First-principles data

Task: estimate the HSE06 result for Hf4IrNi3 (R-3m).
Answer: theoretical band-gap energy 0.00 eV

Task: estimate the HSE06 result for Y5Sc3As2P6 (R-3m, #166).
Answer: theoretical band-gap energy 0.00 eV

Q: What does evGW0@r2SCAN give for ordered In0.4Ga0.6As (Imm2, #44) (+2% biaxial strain in the (001) plane)?
A: The theoretical band-gap energy is 0.62 eV.
Experimentally, In0.4Ga0.6As (alloy, F-43m) has a band gap of 0.9 eV (polycrystal, direct, n-type, extrapolated to 0 K, optical absorption).

Task: estimate the HLE17 result for Fe2PtAl3 (P4/mmm, #123).
Answer: theoretical band-gap energy 0.00 eV

Q: What does HSE06 give for Pd8Ge2Bi (C2/m)?
A: The theoretical band-gap energy is 0.00 eV.

Task: estimate the GLLB-SC result for ZnSnAsP (I212121) (+1.2% uniaxial strain along [100]).
Answer: theoretical band-gap energy 0.81 eV

Q: What does r2SCAN give for MgSnS2 (Pmm2, #25)?
A: The theoretical band-gap energy is 0.20 eV.

Q: What does r2SCAN give for rocksaline MgMoN2?
A: The theoretical band-gap energy is 0.85 eV.